Computed values

the aqueous cleavage of the Si-N bond of SiF3-NHSiH3 (a cluster model of silicon nitride) by acid hydrolysis with H3O⁺ (6 further explicit waters, etchant at 1 mol/L, associative path) was studied in ωB97M-V/C-PCM//B3LYP-D4 (remark: this method missed its lab check; no saddle was found, so a constrained structure stands in for it), where its ΔG(TS4) vs. separated reactants (Si–N cleavage, 25 °C) equals 12.3 kJ/mol.
Within ωB97M-V/SMD//B3LYP-D4, the aqueous cleavage of the Si-N bond of Si(CH3)(NH2)2-NHSiH3 (a cluster model of SiCN) by HF with H3PO4 (3 further explicit waters, etchant at 1 mol/L, its parts already together, associative path) (remark: this method missed its lab check) is found to have a ΔG(TS4) vs. separated reactants (Si–N cleavage, 25 °C) of -71.0 kJ/mol and a free energy of the product complex with respect to the isolated reactants at 25 °C of -118.2 kJ/mol.
the aqueous oxidation of the Si-B bond of SiH2(OH)-BH3⁻ (a cluster model of boron-doped silicon) by H2SO5 (3 further explicit waters, etchant at 1 mol/L, its parts already together, multistep oxidation) was studied in ωB97M-V/SMD//B3LYP-D4 (remark: this method missed its lab check; probably too high, as this functional overestimates saddles with a long O-O bond), where its Gibbs energy of the fourth transition state relative to the separated reactants (B-O forms, Si-B breaks, O-O breaks and 2 H transfers, 25 °C) equals 62.7 kJ/mol.
Within ωB97M-V/C-PCM//B3LYP-D4, the aqueous cleavage of the Si-Ge bond of Si(OH)F2-GeH3 (a cluster model of SiGe) by HF2⁻ (3 further explicit waters, etchant at 1 mol/L, associative path) (remark: this method missed its lab check; in ωB97M-V/SMD it lies below a neighboring minimum, so is no barrier from that side) is found to have a relative Gibbs energy of TS4 (hydrogen transfer, 25 °C, separated reactants taken as zero) of 4.0 kJ/mol and a Gibbs energy change from the isolated reactants to the fifth transition state (H transfer) at 25 °C of -2.2 kJ/mol.
the aqueous cleavage of the Ge-O bond of GeF3-OSi(OH)3 (a cluster model of a silicate of Ge) by water (3 further explicit waters, in pure water, associative path) was studied in PBE0-D3(BJ)/SMD//B3LYP-D4 (remark: this method missed its lab check; in ωB97M-V/SMD it lies below a neighboring minimum, so is no barrier from that side), where its relative Gibbs energy of TS4 (hydrogen transfer, 25 °C, separated reactants taken as zero) equals -17.0 kJ/mol.
the silicon nitride wet-etch step in which H2O cleaves the Si-N bond of the model cluster Si(NH2)2(OH)-NHSiH3 in aqueous solution (4 further explicit waters, in pure water, associative path) was studied in ωB97M-V/C-PCM//B3LYP-D4 (remark: this method missed its lab check; in ωB97M-V/SMD it lies below a neighboring minimum, so is no barrier from that side), where its relative Gibbs energy of TS4 (hydrogen transfer, 25 °C, separated reactants taken as zero) equals 37.0 kJ/mol.
Within LC-ωPBE-D3(BJ)/SMD//B3LYP-D4, the aqueous Si(OSiH3)F2-OSiH3 + HF2⁻ reaction (Si–O cleavage, SiO2 cluster model) (2 further explicit waters, etchant at 1 mol/L, associative path) (remark: this method missed its lab check) is found to have a ΔG(TS4) vs. separated reactants (Si–O cleavage, 25 °C) of 15.9 kJ/mol and a free energy of the product complex with respect to the isolated reactants at 25 °C of -1.3 kJ/mol.
Within ωB97M-V/SMD//B3LYP-D4, H3PO4-mediated Hf–O bond scission in the HfO2 model cluster Hf(OH)3-OHf(OH)3 in water (1 further explicit water, etchant at 1 mol/L, a path on which the metal first binds the new group) (remark: this method missed its lab check; includes the metal's uptake of water; the metal may hold too few waters; forms with a further bridge, which can be much lower, were left out) is found to have a ΔG(TS4) vs. separated reactants (Hf–O cleavage, 25 °C) of -69.5 kJ/mol and a free energy of the product complex with respect to the isolated reactants at 25 °C of -73.9 kJ/mol.
the solution-phase oxidation by HO2⁻ of the Si–Si linkage in SiF3–SiH2SiH3 (a cluster mimicking silicon, with water as solvent) (3 further explicit waters, etchant at 1 mol/L, multistep oxidation) was studied in DLPNO-CCSD(T)/CBS//B3LYP-D4 plus ωB97M-V/SMD solvation (remark: this method missed its lab check), where its Gibbs energy of the fourth transition state relative to the separated reactants (2 Si-O bonds form, Si-Si breaks, O-O breaks and H transfer, 25 °C) equals -28.2 kJ/mol and its free energy of the product complex with respect to the isolated reactants at 25 °C equals -603.6 kJ/mol.
Within ωB97M-V/SMD//B3LYP-D4, F⁻-induced Si-N bond rupture with NH4⁺ present in the Si(CH3)(NH2)2-NHSiH3 cluster model of SiCN in aqueous media (3 further explicit waters, etchant at 1 mol/L, its parts already together, associative path) (remark: this method missed its lab check) is found to have a ΔG(TS4) vs. separated reactants (Si–N cleavage, 25 °C) of 28.9 kJ/mol and a free energy of the product complex with respect to the isolated reactants at 25 °C of -34.0 kJ/mol.
Within PBE0-D3(BJ)/SMD//B3LYP-D4, OH⁻-mediated Si–Si scission of SiF3-SiF3 (a cluster representing silicon) in aqueous medium (3 further explicit waters, etchant at 1 mol/L, associative path) (remark: this method missed its lab check; in ωB97M-V/SMD it lies below a neighboring minimum, so is no barrier from that side) is found to have a Gibbs energy of the fourth transition state relative to the separated reactants (Si-O forms and 2 H transfers, 25 °C) of -90.2 kJ/mol.
the aqueous cleavage of the Si-N bond of Si(NH2)3-NHSiH3 (a cluster model of silicon nitride) by water (helped by H3PO4) (3 further explicit waters, etchant at 1 mol/L, associative path) was studied in PBE0-D3(BJ)/SMD//B3LYP-D4 (remark: this method missed its lab check), where its relative Gibbs energy of TS4 (hydrogen transfer, 25 °C, separated reactants taken as zero) equals -36.2 kJ/mol, its ΔG of adduct intermediate IM4 with respect to the separate reactants at 25 °C equals -45.4 kJ/mol and its relative Gibbs energy of transition state 5 (Si–N scission, 25 °C, separated reactants = 0) equals -34.2 kJ/mol.
the aqueous VO(OH)2-OVO(OH)2 + HF2⁻ reaction (V–O cleavage, V2O5 cluster model) (3 further explicit waters, etchant at 1 mol/L, a path on which the metal first binds the new group) was studied in r2SCAN-D4/SMD//B3LYP-D4 (remark: this method missed its lab check; includes the metal's uptake of water; the metal may hold too few waters; forms with a further bridge, which can be much lower, were left out), where its ΔG(TS4) vs. separated reactants (V–O cleavage, 25 °C) equals 2.8 kJ/mol and its free energy of the product complex with respect to the isolated reactants at 25 °C equals -17.3 kJ/mol.
Within r2SCAN-D4/SMD//B3LYP-D4, the H3PO4-aided water scission of the Si-O bond in Si(OH)2F-OH, in the aqueous phase (3 further explicit waters, etchant at 1 mol/L, associative path) (remark: this method missed its lab check) is found to have a ΔG(TS4) vs. separated reactants (Si–O cleavage, 25 °C) of 45.0 kJ/mol and a free energy of the product complex with respect to the isolated reactants at 25 °C of 8.7 kJ/mol.
Within r2SCAN-D4/SMD//B3LYP-D4, the aqueous cleavage of the Si-O bond of SiF-O at a corner of the prism Si6O9, on the edge between its two triangles, whose other corners bear H (a cluster model of SiO2) by HF2⁻ (3 further explicit waters, etchant at 1 mol/L, associative path) (remark: this method missed its lab check) is found to have a ΔG(TS4) vs. separated reactants (Si–O cleavage, 25 °C) of -1.2 kJ/mol and a free energy of the product complex with respect to the isolated reactants at 25 °C of -29.6 kJ/mol.
the aqueous SiF3-OSi(OH)3 + OH⁻ reaction (Si–O cleavage, SiO2 cluster model) (6 further explicit waters, etchant at 1 mol/L, associative path) was studied in ωB97M-V/C-PCM//B3LYP-D4 (remark: this method missed its lab check; in ωB97M-V/SMD it lies below a neighboring minimum, so is no barrier from that side), where its G(TS4) − G(separated reactants) at 25 °C (TS4 involving 2 H transfers) equals -32.4 kJ/mol and its Gibbs energy change from the isolated reactants to the fifth transition state (H transfer) at 25 °C equals -33.9 kJ/mol.